Computed values

Within PBEsol with a finer k-mesh on r2SCAN+rVV10 geometries, (0001)-oriented wurtzite Al0.67Sc0.33N between shorted (110)-oriented molybdenum electrodes (8 cation planes thick, ordered alloy with zigzag chains of the rarer cation, bcc Mo strained to fit the film, abrupt single-domain model, polarized from bottom to top, with one N moved from the film's outermost layer into the electrode at the bottom interface, one per 83 Å², neutral cell) (remark: not checked against measurements; includes a change in the film far from the defect; includes a slide or shear of the stack) is found to have a reaction energy for nitrogen transfer from the film into the electrode of 1.13 eV.